Calculated properties

Task: estimate the r2SCAN result for V_O near the interface of orthorhombic Hf0.5Zr0.5O2 with its (100) face on amorphous Al2O3 (3-coordinated site (all Al) in amorphous Al2O3, 2.9 Å away from interface 2) (remark: one site in one model; the glass itself may hold the carrier; a lower structure may be missing; the same calculation in HSE06 missed its lab check).
Answer: (+2/0) charge transition level above the VBM of orthorhombic Hf0.5Zr0.5O2 4.07 eV

Q: What does HISS give for a complex of one oxygen vacancy and 2 hydrogen atoms near the interface of orthorhombic-phase Hf0.5Zr0.5O2(100) on amorphous SiO2 (in o-Hf0.5Zr0.5O2, 3.0 Å away from interface 1) (remark: one site in one model; a metastable level in HSE06; the passivant doesn't stay bonded at the defect; a nearby site is lower; a lower state of another sort isn't counted; its depth differs with its charge; the same calculation in HSE06 missed its lab check)?
A: The (+4/+3) charge transition level above the VBM of orthorhombic Hf0.5Zr0.5O2 is 4.08 eV.